Calculated properties

We ran DFT-PBE on the (111) surface plane of cubic diamond (carbon) (18.6 Å film, hydrogen-capped) and found that its ionization potential is 3.44 eV.
We ran revPBE on Hf2 S8 Sn1 Ti1 (P2/m) and found that its computed band gap is 0.19 eV.